DFT results

formula	space group	system	functional	remark	conduction-band effective mass [m0]	experiment
CsTlCl3	Fm-3m	-	PBEsol	-	0.26	-
GeSi2O6	C2	sheared by +3% between the [100] and [010] axes	PBE	-	0.54	-
ordered Sn0.25Ge0.5Si0.25O2	C2/m	(001) in-plane biaxial strain of +0.5%	PBEsol+D3	-	0.25	-
SnMoO5	Pm	-	PBEsol	doubtful	0.76	-
LiSbBr4	-	atomically thin sheet	PBEsol	-	0.37	-
W2MoO9	Cmmm	+2.25% shear strain between [100] and [010]	PBE	doubtful: the gap is so narrow that the bands may be inverted	0.23	-
2H-SiC	-	-	PBE	-	0.36	SiC (phase not stated): electron mass 0.6 m_e (mean value)
NaBiF4	R-3m	-	PBE	doubtful	1.31	-